Computed values

Compound & Space group & System & Theory & Remark & Result \\
\hline
anatase TiO2 with 1 B for Ti and 1 F for O in 16 formula units & - & lowest arrangement found, stress-free, space group P1, the ideal anatase cell's axes a ≤ b & LDA & not checked against measurements; includes local shifts around the defects & mean Ti polar displacement along the a axis 0.006 angstrom; b component of the average Ti polar displacement 0.005 angstrom; average polar displacement of Ti along c 0.018 angstrom \\
tetragonal rutile tin dioxide & - & nitrogen-zinc pair (N_O–Zn_Sn), charge 0, spin 1/2, about C1 symmetry, nucleus: Sn with 5 O at 2.03 to 2.08 Å and 1 N at 2.17 Å, 2.17 Å from the atom with the most spin & r2SCAN on HSE06 geometries & the isotropic part lacks core polarization & ¹¹⁹Sn isotropic hyperfine parameter 294 MHz; anisotropic ¹¹⁹Sn hyperfine coupling constant b (A∥ = a + 2b) 7.67 MHz \\
amorphous InGaZnO_x (In/Ga/Zn molar ratio 1/4/1) & - & Ga atom (bonded to 5 O; to 6 O without the defect; 2.36 Å from the defect) at an O vacancy (charge 0; the missing O was bonded to 1 In, 1 Ga and 2 Zn; nearest metals Zn at 1.7 Å, In at 1.7 Å, Zn at 1.8 Å, Ga at 2.4 Å and Ga at 3.6 Å) & HSE06 on r2SCAN geometries & such values missed their lab check; a learned potential made the glass & C_Q (e²qQ/h) of ⁷¹Ga -13.8 MHz \\
an interstitial O2 molecule in amorphous In-Ga oxide (In:Ga = 1:5) & - & at a site beside a void where it rests at charge 0 as a triplet O2 molecule, with O bonded to no metal, and O bonded to no metal, Fermi level at the conduction band minimum, against O2 gas & HISS & a learned potential made the glass; not checked against measurements, and a related check on crystals missed; without dispersion; one site in one model & defect formation energy E^f[X^q] for q = 0 0.63 eV; defect formation energy E^f[X^q] for q = -1 -1.03 eV; defect formation energy E^f[X^q] for q = -2 -2.02 eV \\
fully strained Si0.5Ge0.5 on Si(001) & - & Ge atom (bonded to 2 Ge at 2.46 Å and 1 Si at 2.46 Å; 2.0 Å from the defect's centre; 6.5 Å into the Si0.5Ge0.5 from the interface) at a Ge vacancy (charge -1; spin moment 1 μB; 7.8 Å into the Si0.5Ge0.5 from the interface) in a stack & PBEsol ΔSCF on HSE06 geometries & atoms' shifts narrowly missed their lab check; one small model of the interface; the mean of any spin-split line & ΔBE (Ge 2p, same atom, with defect minus without) -0.69 eV \\
a-GeSe2 & - & reaction Se-Se + H2S → Se-SH + H-Se of one molecule with one Se-Se bond, at one 2.36 Å bond picked as typical, with the attacked Se bonded to 1 Ge and 1 Se, and the leaving Se to 1 Se and 1 Ge at an angle of 101° to the bond & r2SCAN on r2SCAN+rVV10 geometries & the same calculation in r2SCAN+rVV10 missed its lab check on reaction energies; a learned potential made the glass & ΔE_rxn (vs. free molecule + empty glass, negative = favourable) 0.55 eV \\
wurtzite Al0.67Sc0.33N(0001) thin-film capacitor with its top and bottom Al(111) electrodes shorted together & - & 8 cation planes thick, ordered alloy with zigzag chains of the rarer cation, fcc Al strained to fit the film, abrupt single-domain model, polarized from bottom to top, with one N vacancy in the layer of cation plane 4 from the bottom, one per 55 Å², neutral cell, planes counted from the interface that the polarization points away from & r2SCAN+rVV10 & not checked against measurements; an electrode reconstructed & out-of-plane polar cation–anion displacement δ_z in cation plane 7 0.53 angstrom; out-of-plane polar cation–anion displacement δ_z in cation plane 8 0.58 angstrom \\
O_i near the a-Al2O3/1L-MoS2 interface & - & 0.4 Å into the monolayer MoS2 from interface 1, bonded to 1 S at charge 0, bonded to 2 Al + 1 H at charge -2 & r2SCAN+rVV10 & one site in one model; a metastable level in HSE06; the defect moves or rebonds away from this site; its depth differs with its charge; the same calculation in HSE06 missed its lab check & energy separation from the monolayer MoS2 VBM up to the (-1/-2) transition level 1.17 eV \\
bare β-Si3N4(0001) & - & O atom (in C3H7O; bonded to C, and to Si of the surface) of reacted AlMe2(OiPr) (split into Al (on N), 2 × CH3 (on Si) and C3H7O (on Si)), coverage 0.67 per nm² & r2SCAN+rVV10 & the surface is metastable, as it has a lower form; other products may be lower & d(O–C) 1.44 angstrom; O–Si(surf) bond length 1.62 angstrom; vertical distance above the highest heavy atom of the adsorbate-free surface 1.2 angstrom \\
indium zinc oxide (amorphous, 1 In per 2 Zn) & - & Zn atom (bonded to 4 O; 3.97 Å from the defect) at an O vacancy holding one H (charge +1; as H on metal; the missing O was bonded to 2 In and 1 Zn; nearest metals Zn at 1.8 Å, In at 2.0 Å, In at 2.3 Å, In at 3.2 Å and Zn at 3.5 Å) & r²SCAN & not checked against measurements; a learned potential made the glass; without the cell's charged background, about 0.2 eV higher per unit of positive charge; with the core hole its sign may differ & Zn 1s BE shift (initial state only) vs. mean Zn BE of the defect-free film 0.06 eV; Zn 1s binding energy shift without final-state effects, relative to the same atom in the absence of the defect -0.12 eV \\
wurtzite AlN & P63mc & Be on Al's site next to Be on Al's site, in its lowest form at each charge & r²SCAN & the pair may not be bound; not checked against measurements & minimum eigenvalue of the elastic dipole tensor P(q = -2), electron chemical potential at the VBM (positive for a defect that expands the host) -21.6 eV; intermediate principal component of the defect elastic dipole in charge state -2, Fermi energy at the valence-band maximum, positive for a defect that expands the host -2.7 eV; largest principal value of the elastic dipole tensor in charge state -2 with the Fermi level at the VBM (positive for lattice expansion) -1.9 eV \\
Re-for-Ti substitution in amorphous Ti42Si8N50 & - & unweighted average over sites & RPBE on r2SCAN geometries & not checked against measurements; a learned potential made the glass; sites were chosen for an easy hop of the host's atom & defect-pair binding energy with a neighbouring V_Ti (positive: attractive, negative: repulsive) 0.38 eV \\
gallium zinc oxide (amorphous, 1 Ga per 1 Zn) & - & O vacancy holding one H (charge 0; as H on metal; the missing O was bonded to 1 Ga and 2 Zn; nearest metals Zn at 1.6 Å, Ga at 1.9 Å, Zn at 1.9 Å, Ga at 3.3 Å and Ga at 3.4 Å) & r²SCAN & not checked against measurements; a learned potential made the glass; this form is never the stable one in HSE06 & standard deviation σ of the entire In, Ga and H hyperfine pattern in ESR 124.2 mT; standard deviation of the complete electron paramagnetic resonance line shape from hyperfine coupling to all indium, gallium and hydrogen nuclei but the single largest contributor 6.9 mT; spin participation number divided by the number of atoms in the cell (N ≈ 160) 0.033 \\
inverse spinel zinc orthostannate & #91 & aluminum substitutional on tin & r2SCAN with HSE06 band edges & may be too deep; the host's gap may be too narrow; the carriers probably lie mostly on the host's atoms; this method missed its lab check & E(0/-) - E_VBM 1.26 eV; E_CBM - E(0/-) 2.01 eV \\
gas-phase ligand exchange between Ta(CH3)3Cl2 and Zn(C2H5)2 to form Ta(C2H5)(CH3)2Cl2 and Zn(C2H5)(CH3) & - & - & r2SCAN-D4//ωB97X-D3(BJ) & not checked against measurements & ΔH_r(T = 298 K) -12.7 kJ mol⁻¹ \\
amorphous InGaZnO_x (In/Ga/Zn molar ratio 2/1/1) & - & O atom (bonded to 3 In and 1 Zn at 1.96 to 2.23 Å), defect-free, melt-quenched sample 8 & r²SCAN & such values missed their lab check; a learned potential made the glass & ¹⁷O NMR quadrupolar coupling parameter C_Q -2.33 MHz; quadrupolar asymmetry 0.53 \\